First-principles data

At the r²SCAN level, V_O with 2 added F near the m-HfO2(001)/a-SiO2 interface (interface 1, 0.7 Å deep in the monoclinic HfO2) (remark: one site in one model; shallow levels aren't counted; includes a wider rearrangement of the stack) shows a stable charge with the Fermi level at the VBM of monoclinic HfO2 of 2 e and a stable charge with the Fermi level at the CBM of monoclinic HfO2 of 0.00 e.